Simulation summary

TiN (Fm-3m), B step (close-packed, with a triangular microfacet) on the Ti-ended (111) surface, unreconstructed, one layer high, from the vicinal (331) surface with terraces 6.0 Å wide, second lowest-energy edge termination in PBEsol at midway chemical potentials, whose least coordinated atom is Ti with 2 neighbours, with 0.33 fewer N atoms per period than the crystal and its terraces would have
functional: r2SCAN+rVV10 on rescaled PBEsol geometries
remark: this method missed its lab check; run without spin, though a magnetic state lies lower; the unreconstructed terrace may be unstable against steps
step-edge formation energy per repeat (Δμ at the centre of the window between the elemental limits): 900 meV
ledge energy per unit length at the centre of the chemical potential window set by the pure elements: 300.6 meV/Å
step formation energy per period in the Ti-rich limit (μ_Ti of pure Ti): 218 meV
step formation energy per period in the N-rich limit (μ_N of pure N): 1582 meV

Ni (nickel) (Fm-3m), ledge along [011] on the (100)-oriented surface, obtained from the unreconstructed stepped (7 -1 1) surface with single-layer steps and 8.6 Å terraces
functional: RPBE on rescaled PBEsol geometries
remark: the same calculation in r2SCAN+rVV10 missed its lab check
ledge formation energy per edge repeat unit: 159 meV
step line energy: 63.2 meV/Å